r2SCAN gives Pd7InSb2As2 (I4/mmm) a 4p orbital population per As atom (occupied states) of 3.4 and a DOS-weighted average of E − E_F over occupied As 4p states of -3.61 eV.
r2SCAN gives tetragonal Rh2CeP2 (P4/nmm) a 3p orbital population per P atom (occupied states) of 3.4 and a DOS-weighted average of E − E_F over occupied P 3p states of -4.63 eV.
r2SCAN predicts that SrPb2Br6·5H2O (C2/c) has a 6s orbital population per Pb atom (occupied states) of 2.0, a VBM-referenced center of mass of the occupied Pb 6s partial DOS of -6.10 eV, a 6p orbital population per Pb atom (occupied states) of 1.1, a VBM-referenced center of mass of the occupied Pb 6p partial DOS of -1.95 eV, a 2p orbital population per O atom (occupied states) of 5.0 and a VBM-referenced center of mass of the occupied O 2p partial DOS of -4.33 eV.
r2SCAN gives tetragonal Co5Fe3 (I4mm) a 3d orbital population per Fe atom (occupied states) of 6.7, a DOS-weighted average of E − E_F over occupied Fe 3d states of -3.12 eV, a 3d orbital population per Co atom (occupied states) of 7.7 and a DOS-weighted average of E − E_F over occupied Co 3d states of -3.14 eV.
r2SCAN predicts that tetragonal Sn5PdLa (P4/mmm) has a 5d orbital population per La atom (occupied states) of 2.3, a DOS-weighted average of E − E_F over occupied La 5d states of -3.24 eV, a 4f orbital population per La atom (occupied states) of 0.3, a DOS-weighted average of E − E_F over occupied La 4f states of -1.37 eV, a 4d orbital population per Pd atom (occupied states) of 9.3 and a DOS-weighted average of E − E_F over occupied Pd 4d states of -3.82 eV.
r2SCAN predicts that RhGeRuO6 (P42nm) has a 4d orbital population per Ru atom (occupied states) of 5.8, a DOS-weighted average of E − E_F over occupied Ru 4d states of -3.52 eV, a 2p orbital population per O atom (occupied states) of 4.9 and a DOS-weighted average of E − E_F over occupied O 2p states of -4.51 eV.
r2SCAN predicts that LaRhIrSnP (P4/nmm) has a 5d orbital population per La atom (occupied states) of 2.1, a DOS-weighted average of E − E_F over occupied La 5d states of -2.78 eV, a 4f orbital population per La atom (occupied states) of 0.2, a DOS-weighted average of E − E_F over occupied La 4f states of -1.92 eV, a 4d orbital population per Rh atom (occupied states) of 8.3 and a DOS-weighted average of E − E_F over occupied Rh 4d states of -3.03 eV.
r2SCAN gives orthorhombic PdIrB (Fdd2) a 5d orbital population per Ir atom (occupied states) of 7.8, a DOS-weighted average of E − E_F over occupied Ir 5d states of -3.72 eV, a 4d orbital population per Pd atom (occupied states) of 9.2, a DOS-weighted average of E − E_F over occupied Pd 4d states of -2.86 eV, a 2p orbital population per B atom (occupied states) of 2.5 and a DOS-weighted average of E − E_F over occupied B 2p states of -4.99 eV.
r2SCAN predicts that MgAg4Au4 (I4/mmm) has a 4d orbital population per Ag atom (occupied states) of 9.9, a DOS-weighted average of E − E_F over occupied Ag 4d states of -4.88 eV, a 5d orbital population per Au atom (occupied states) of 9.8 and a DOS-weighted average of E − E_F over occupied Au 5d states of -4.40 eV.
r2SCAN+rVV10 predicts that tetragonal PbCs2Br2Cl4 (I4/mmm) has a 5p orbital population per Cs atom (occupied states) of 6.0, a VBM-referenced center of mass of the occupied Cs 5p partial DOS of -6.06 eV, a 6s orbital population per Pb atom (occupied states) of 1.3, a VBM-referenced center of mass of the occupied Pb 6s partial DOS of -7.71 eV, a 6p orbital population per Pb atom (occupied states) of 1.7 and a 4p orbital population per Br atom (occupied states) of 5.4.
r2SCAN gives hexagonal AlY3N2 (P63/mmc) a 4d orbital population per Y atom (occupied states) of 1.6, a DOS-weighted average of E − E_F over occupied Y 4d states of -2.67 eV, a 3p orbital population per Al atom (occupied states) of 2.2, a DOS-weighted average of E − E_F over occupied Al 3p states of -1.43 eV, a 2p orbital population per N atom (occupied states) of 4.1 and a DOS-weighted average of E − E_F over occupied N 2p states of -3.39 eV.
r2SCAN predicts that pyrochlore gadolinium pyrogermanate has a 4p orbital population per Ge atom (occupied states) of 1.0, a VBM-referenced center of mass of the occupied Ge 4p partial DOS of -4.37 eV, a 2p orbital population per O atom (occupied states) of 4.9 and a VBM-referenced center of mass of the occupied O 2p partial DOS of -2.41 eV.
r2SCAN gives hexagonal IrSc3Y3Te2 (P-62m) a 4d orbital population per Y atom (occupied states) of 2.3, a DOS-weighted average of E − E_F over occupied Y 4d states of -2.10 eV, a 3d orbital population per Sc atom (occupied states) of 1.8, a DOS-weighted average of E − E_F over occupied Sc 3d states of -1.74 eV, a 5d orbital population per Ir atom (occupied states) of 8.0 and a DOS-weighted average of E − E_F over occupied Ir 5d states of -3.11 eV.
r2SCAN+U predicts that CaBiCr2O6 (Pmn21) has a 6s orbital population per Bi atom (occupied states) of 1.7, a DOS-weighted average of E − E_F over occupied Bi 6s states of -8.49 eV, a 6p orbital population per Bi atom (occupied states) of 1.2, a DOS-weighted average of E − E_F over occupied Bi 6p states of -4.55 eV, a 3d orbital population per Cr atom (occupied states) of 4.0 and a DOS-weighted average of E − E_F over occupied Cr 3d states of -2.72 eV.
r2SCAN predicts that orthorhombic Rh3Mo2V (Cmmm) has a 3d orbital population per V atom (occupied states) of 3.8, a DOS-weighted average of E − E_F over occupied V 3d states of -1.86 eV, a 4d orbital population per Mo atom (occupied states) of 5.2, a DOS-weighted average of E − E_F over occupied Mo 4d states of -2.78 eV, a 4d orbital population per Rh atom (occupied states) of 8.2 and a DOS-weighted average of E − E_F over occupied Rh 4d states of -3.18 eV.
r2SCAN gives Ca4Ni3Ga (Pmm2) a 3d orbital population per Ni atom (occupied states) of 9.1, a DOS-weighted average of E − E_F over occupied Ni 3d states of -1.64 eV, a 4s orbital population per Ga atom (occupied states) of 1.6, a DOS-weighted average of E − E_F over occupied Ga 4s states of -6.37 eV, a 4p orbital population per Ga atom (occupied states) of 3.1 and a DOS-weighted average of E − E_F over occupied Ga 4p states of -2.03 eV.
r2SCAN+rVV10 predicts that tetragonal Pa2RbBr11 (I4/mcm) has a 4p orbital population per Rb atom (occupied states) of 6.0, a VBM-referenced center of mass of the occupied Rb 4p partial DOS of -9.39 eV, a 6d orbital population per Pa atom (occupied states) of 2.6, a 5f orbital population per Pa atom (occupied states) of 1.6, a VBM-referenced center of mass of the occupied Pa 5f partial DOS of -0.96 eV and a 4p orbital population per Br atom (occupied states) of 5.2.
r2SCAN gives Nb2Ni2In (P4/mbm) a 5p orbital population per In atom (occupied states) of 2.4 and a DOS-weighted average of E − E_F over occupied In 5p states of -3.51 eV.
r2SCAN predicts that hexagonal BaGa2O4 (barium gallate) (P63) has a 5p orbital population per Ba atom (occupied states) of 5.9, a VBM-referenced center of mass of the occupied Ba 5p partial DOS of -10.11 eV, a 4s orbital population per Ga atom (occupied states) of 0.5, a VBM-referenced center of mass of the occupied Ga 4s partial DOS of -5.02 eV, a 4p orbital population per Ga atom (occupied states) of 0.8 and a VBM-referenced center of mass of the occupied Ga 4p partial DOS of -2.85 eV.
r2SCAN gives monoclinic AuPd5Sc4 (C2/m) a 3d orbital population per Sc atom (occupied states) of 1.7, a DOS-weighted average of E − E_F over occupied Sc 3d states of -2.65 eV, a 4d orbital population per Pd atom (occupied states) of 9.3, a DOS-weighted average of E − E_F over occupied Pd 4d states of -3.49 eV, a 5d orbital population per Au atom (occupied states) of 9.6 and a DOS-weighted average of E − E_F over occupied Au 5d states of -5.39 eV.
r2SCAN+rVV10 predicts that Sr4BiNTe (Cmcm) has a 5s orbital population per Te atom (occupied states) of 1.8, a VBM-referenced center of mass of the occupied Te 5s partial DOS of -11.39 eV, a 5p orbital population per Te atom (occupied states) of 5.3 and a VBM-referenced center of mass of the occupied Te 5p partial DOS of -3.10 eV.
r2SCAN gives triclinic Ce3BO3S3 (P-1) a 2p orbital population per O atom (occupied states) of 4.8, a VBM-referenced center of mass of the occupied O 2p partial DOS of -5.68 eV, a 3p orbital population per S atom (occupied states) of 4.6 and a VBM-referenced center of mass of the occupied S 3p partial DOS of -3.17 eV.
r2SCAN+rVV10 predicts that C15H11BrF3NO2S (P21) has a 2p orbital population per N atom (occupied states) of 3.2, a VBM-referenced center of mass of the occupied N 2p partial DOS of -4.28 eV, a 3p orbital population per S atom (occupied states) of 3.7, a VBM-referenced center of mass of the occupied S 3p partial DOS of -3.23 eV, a 4p orbital population per Br atom (occupied states) of 5.0 and a VBM-referenced center of mass of the occupied Br 4p partial DOS of -2.57 eV.
r2SCAN+rVV10 gives orthorhombic SnY4S2 (Cmcm) a 4d orbital population per Y atom (occupied states) of 2.1, a DOS-weighted average of E − E_F over occupied Y 4d states of -2.50 eV, a 5s orbital population per Sn atom (occupied states) of 1.3, a DOS-weighted average of E − E_F over occupied Sn 5s states of -7.47 eV, a 5p orbital population per Sn atom (occupied states) of 3.2 and a DOS-weighted average of E − E_F over occupied Sn 5p states of -2.05 eV.
r2SCAN gives trigonal NpYSrO6 (P-31c) a 4d orbital population per Y atom (occupied states) of 1.1, a VBM-referenced center of mass of the occupied Y 4d partial DOS of -2.15 eV, a 6d orbital population per Np atom (occupied states) of 1.7, a VBM-referenced center of mass of the occupied Np 6d partial DOS of -3.06 eV, a 5f orbital population per Np atom (occupied states) of 3.5 and a VBM-referenced center of mass of the occupied Np 5f partial DOS of -1.80 eV.
r2SCAN+U predicts that orthorhombic CrLi5F8 (Cmmm) has a 3d orbital population per Cr atom (occupied states) of 3.9, a VBM-referenced center of mass of the occupied Cr 3d partial DOS of -2.09 eV, a 2p orbital population per F atom (occupied states) of 5.7 and a VBM-referenced center of mass of the occupied F 2p partial DOS of -3.52 eV.
r2SCAN gives tetragonal InNi7Ge2 (I4/mmm) a 4s orbital population per Ge atom (occupied states) of 1.5, a DOS-weighted average of E − E_F over occupied Ge 4s states of -9.88 eV, a 4p orbital population per Ge atom (occupied states) of 3.2 and a DOS-weighted average of E − E_F over occupied Ge 4p states of -4.27 eV.
r2SCAN+rVV10 predicts that trigonal SrTlRbCl6 (P-31c) has a 4p orbital population per Rb atom (occupied states) of 6.0, a VBM-referenced center of mass of the occupied Rb 4p partial DOS of -7.97 eV, a 6s orbital population per Tl atom (occupied states) of 1.0, a VBM-referenced center of mass of the occupied Tl 6s partial DOS of -5.21 eV, a 6p orbital population per Tl atom (occupied states) of 1.3 and a 3p orbital population per Cl atom (occupied states) of 5.6.
r2SCAN gives MgTiAu6 (C2/m) a 3d orbital population per Ti atom (occupied states) of 2.9, a DOS-weighted average of E − E_F over occupied Ti 3d states of -2.13 eV, a 5d orbital population per Au atom (occupied states) of 9.7 and a DOS-weighted average of E − E_F over occupied Au 5d states of -4.86 eV.
r2SCAN predicts that RuSb2O6 (P42/mnm) has a 4d orbital population per Ru atom (occupied states) of 6.5, a DOS-weighted average of E − E_F over occupied Ru 4d states of -1.90 eV, a 5s orbital population per Sb atom (occupied states) of 0.9, a DOS-weighted average of E − E_F over occupied Sb 5s states of -10.22 eV, a 5p orbital population per Sb atom (occupied states) of 1.1 and a DOS-weighted average of E − E_F over occupied Sb 5p states of -7.81 eV.
r2SCAN predicts that orthorhombic GaZnLa4O (Cmcm) has a 4s orbital population per Ga atom (occupied states) of 1.2, a DOS-weighted average of E − E_F over occupied Ga 4s states of -6.00 eV, a 4p orbital population per Ga atom (occupied states) of 2.2, a DOS-weighted average of E − E_F over occupied Ga 4p states of -1.44 eV, a 2p orbital population per O atom (occupied states) of 4.7 and a DOS-weighted average of E − E_F over occupied O 2p states of -5.39 eV.
r2SCAN gives K4P4O12·2H2O (P-1) a 3p orbital population per K atom (occupied states) of 6.0, a VBM-referenced center of mass of the occupied K 3p partial DOS of -10.45 eV, a 1s orbital population per H atom (occupied states) of 0.4, a VBM-referenced center of mass of the occupied H 1s partial DOS of -5.87 eV, a 3p orbital population per P atom (occupied states) of 1.2 and a VBM-referenced center of mass of the occupied P 3p partial DOS of -5.19 eV.